Computed values

bixbyite In2O3, Cr substituting for In, minimum-energy configuration at every charge state / HSE (remark: the supercell may bias an open shell's anisotropy; not checked against measurements) / (dE_f/dε_∥)_min over orientations, (001) biaxial strain, tension positive, q = +2, EF = E_VBM: 50 meV/% / biaxial strain coefficient of the defect formation energy ((001) plane, tensile positive), highest value over all orientations, charge state +2, Fermi energy at the valence-band edge: 86 meV/% / rate of change of the formation energy with uniaxial-stress tensile strain along [110], q = +2, Fermi energy at the valence band edge, lowest value over orientations: 2 meV/% / maximum strain derivative of the defect formation energy over orientations, uniaxial tension along [110], charge state +2, Fermi level at the VBM: 32 meV/%
elementary step *MoI → *Mo + *I on the Si-terminated (110) surface of Mo3Si / RPBE//rev-vdW-DF2 (remark: this method puts whole depositions too far uphill) / ΔE of reaction with adsorbates at infinite separation: 0.89 eV
AlH⁻ + SiH3 channel of dissociative attachment to AlH(SiH3) in the gas phase / ωB97M-V//ωB97X-D3(BJ) (remark: not checked against measurements) / Eth (thermochemical, 0 K): 1.34 eV
bare monoclinic ZrO2(-111), F atom (in F3Si; bonded to Si, and to Zr of the surface) of reacted SiF4 (split into F3Si (on O and Zr) and F (on Zr)), coverage 0.75 per nm² / r²SCAN ΔSCF on r²SCAN+rVV10 geometries (remark: not checked against measurements; other products may be lower) / F 1s binding energy shift relative to F bonded to Si in gas-phase SiF4: -1.70 eV / F 1s CLS in the initial-state approximation, relative to F bonded to Si in isolated SiF4 molecules: 0.24 eV / screening term in ΔEB(F 1s) relative to Si-bound F in SiF4(g): -1.94 eV